α-cristobalite SiO2(101) with a single-silanol density of 4.9 nm⁻², band of the O-H stretch of weakly hydrogen-bonded OH bonded to Si (2 modes per cell) at the reacting site after the step O-H* + HfCl4 → O-HfCl3* + HCl, A_cell = 1.6 nm²; GGA-PBEsol (remark: such values missed their lab check in r2SCAN+rVV10; the product may have lower forms); intensity-weighted mean harmonic frequency: 3598 cm^-1